r2SCAN run on (11-20) CoFe4Th surface (space group P-6m2) finished: surface energy σ = 1.95 J m-2
r2SCAN run on BaSn3S4 (space group Pm) finished: formation energy per atom = -0.96 eV atom⁻¹
r2SCAN run on irarsite (AsIrS) (space group P213) finished: calculated band gap = 1.90 eV
r2SCAN run on Ba3In2Pd (space group C2/c) finished: volume per atom = 38.1 Å3/atom
r2SCAN run on (210) AuSc2 surface (space group Pnma) finished: work function Φ = 3.71 eV
HSE06 run on AlPS4 (space group P222) finished: calculated direct band gap = 3.86 eV
r2SCAN run on Cu3GdO7Sr2 (space group Pmmm) finished: largest atom-resolved magnetic moment = 6.88 μ_B, magnetic polarization J = 0.00 T, magnitude of the spin polarization at the Fermi level = 0.00 %, energy gain of the FM state over the most stable alternative spin configuration = -43 meV per magnetic atom
AFQMC on the volume (with the RPA's size correction) run on Al3BC (space group P63/mmc) finished: bulk modulus from auxiliary-field quantum Monte Carlo = 148 GPa, AFQMC atomic volume = 12.21 Å3/atom, AFQMC volume correction = 1.1 %
the RPA on the bulk modulus (on r2SCAN's orbitals) run on AlZn2Zr2 (space group Cmmm) finished: bulk modulus in the random-phase approximation = 109.8 GPa
r2SCAN run on B2C6Ca (space group Amm2) finished: net magnetic moment μ = 0.00 μB per atom
the RPA on the bulk modulus (on r2SCAN's orbitals) run on Al2Cu2SSe3 (space group C2) finished: bulk modulus in the random-phase approximation = 75.3 GPa
HSE06 run on CuO12V5 (space group C2) (remark: the magnetic order is undecided) finished: net magnetic moment μ = 0.11 μB per atom
HSE06 with spin-orbit coupling run on Bi2CaPd (space group P4/nmm) finished: HSE06 band gap reduction due to spin-orbit coupling = 0.00 eV
r2SCAN run on As2CaTi (space group R-3m) finished: mass density = 4.66 g/cm^3, formation energy ΔEcp relative to the most competing phases = -12 meV atom⁻¹, electronic density of states at the Fermi level N(EF) = 0.20 per eV per atom
PBEsol run on Ni2Sc6Si (space group Immm) finished: volume per atom = 18.7 Å3/atom
r2SCAN+U run on F4MnRb (space group P21/c) (remark: the magnetic order is undecided) finished: largest atom-resolved magnetic moment = 3.27 μ_B, magnetic polarization J = 0.51 T, energy gain of the FM state over the most stable alternative spin configuration = 0.0 meV per magnetic atom; vs experimental value: ordered moment = 2.47 μB (for Mn, low temperature, neutron diffraction)